Computed values

Compound & Space group & Method & Magnetic moment [μ_B/atom] \\
\hline
BaNb2O6 & R3m & r2SCAN+rVV10 & 0.00 \\
CaSnTe2 & R-3m & r2SCAN+rVV10 & 0.00 \\